Pd<sub>8</sub>SeS [P-4]; GGA-PBEsol; volume: 15 A^3/atom
Pb5Ge2Sn3 [Imm2], +2% biaxial strain in the (010) plane; r²SCAN; volume: 37 A^3/atom
C<sub>2</sub>H<sub>6</sub>Hg [P2<sub>1</sub>/c]; PET-MAD-S 1.6+D3(BJ) (machine-learned potential) (remark: doubtful: it relaxed to a cell whose proportions differ from the given one's by over 8%); volume: 11 A^3/atom
Mn-Ag compound MnAg<sub>3</sub> [Pm-3m]; WC (remark: not the ground state); volume: 16 A^3/atom